Simulation summary

Formula	Space group	Theory	Electronic part of the relative permittivity at the r²SCAN level
trigonal YSnSbO6	No. 149	r2SCAN meta-GGA	3.67
monoclinic SrCdZnO3	No. 9	r2SCAN meta-GGA	4.04
dolomite-type BaTi(BO3)2	No. 148	r2SCAN meta-GGA	3.82
CsKCl2F2	P4/mmm	r2SCAN meta-GGA	2.56
CdZn(SCN)4	I-4	r2SCAN meta-GGA	3.18
orthorhombic CsSrPSe2S2	No. 62	r2SCAN meta-GGA	4.09
wurtzite-stannite Cu2CdGeS4	Pmn21	r2SCAN meta-GGA	7.81
scheelite SrWO4	I41/a	r2SCAN meta-GGA	3.34
KAuTe	Pmma	r2SCAN meta-GGA	7.03
tetragonal LiIn4F5	No. 87	r2SCAN meta-GGA	6.64
orthorhombic BaCaGe	No. 62	r2SCAN meta-GGA	14.27
tetragonal ZnAl2SnAs4	No. 82	r2SCAN meta-GGA	10.32